crystal, case, theory, remark, result
"threefold-coordinated In atom (two P neighbors, one O neighbor, one dangling bond) near the Al2O3/In-terminated InP(001) interface", "0.5 Å into the InP from interface 1, the upper cation-terminated (001) face of InP against Al2O3, total charge +1, reaction: In-H → bare In + H in a nearby bond", DFT-r2SCAN, one path at one site in one model; the bonds that change differ from those named; only H's modes are counted; not checked against measurements, zero-point correction to the forward barrier (with hydrogen) -0.048 eV; zero-point correction to the forward barrier (with deuterium) -0.034 eV; zero-point correction to the reverse barrier (with hydrogen) -0.081 eV; zero-point correction to the reverse barrier (with deuterium) -0.057 eV; zero-point correction to the reaction energy (with hydrogen) 0.032 eV; zero-point correction to the reaction energy (with deuterium) 0.023 eV
β-Si3N4(0001) with 6.0 × 10¹⁴ NH2/cm² and 6.0 × 10¹⁴ NH/cm², "etch step (*N)2(*NH)HfF + HF(g) → (*N)2HfF2···*NH2 (HF adding across the Hf-N back bond (to *NH); Hf in place of the reacting Si atom; the site also has a dative bond to *NH), simulation cell of 1.50 nm²", transition-state theory on HSE06-D3(BJ)//r²SCAN+rVV10 with a ωB97M-V cluster correction, r2SCAN+rVV10 missed its lab check on barriers, "log10 of the rate of crossing the barrier in s⁻¹ (from the gas at 1 Torr, per free site, 250 °C) 3.0; log10 of the rate of crossing the barrier in s⁻¹ (from the gas at 1 Torr, per free site, 600 °C) 3.1"